DFT results

Within r²SCAN ΔSCF, the F–Ba complex (F_O–Ba_Hf) in baddeleyite-type HfO2 (charge -1, on the O site with 3 Hf at 2.04 to 2.14 Å, atom: Ba with 6 O at 2.36 to 2.60 Å and 1 F at 2.42 Å, part of the defect) (remark: such values missed their lab check, which had only other elements) is found to have a core-level Ba 3d binding-energy shift (relative to Ba on Hf's site at charge -2) of 0.51 eV, an initial-state part of the Ba 3d shift (relative to Ba on Hf's site at charge -2) of 0.46 eV and a final-state (screening) part of the Ba 3d shift (relative to Ba on Hf's site at charge -2) of 0.05 eV.